| Compound | Space group | System | Functional | Result |
|---|---|---|---|---|
| K$_{2}$MoCl$_{6}$ (potassium molybdenum chloride) | Fm-3m, #225 | +2.25% isotropic strain within the (111) plane | PET-OMat-S (machine-learned potential) | energy relative to the unstrained cell 1.789 meV/atom; mean in-plane stress, positive in tension 0.428 GPa |
| B2 RuAl | - | uniaxially strained by -4.5% along [001], zero transverse strain | PET-OMAD-S (machine-learned potential) | lowest optical phonon at the zone centre (negative if imaginary) 340.4 cm⁻¹ |
| CsLaNF | R3m, #160 | -3% uniaxial strain parallel to [11-20] | HSE06@PBE | computed band gap 2.46 eV |
| W$_{2}$Mo$_{2}$Se$_{3}$Te$_{5}$ | P3m1, #156 | uniaxially strained by +2% along [0001], zero transverse strain | optB88-vdW | computed band gap 0.36 eV |